1. Ti6AlGaC [F-43m]: rev-vdW-DF2 (remark: doubtful: it includes the strain energy of another functional's geometry) E_mix (ref. Ti6Ga2C and Ti6Al2C, both Fm-3m) 1.183 meV/atom